Within r²SCAN (VASP), Be on Ag's site at the coherent twin boundary on (111) in Ag (space group Fm-3m) (remark: not checked against measurements) is found to have an E_seg at the site nearest the fault plane, negative for binding of -0.013 eV.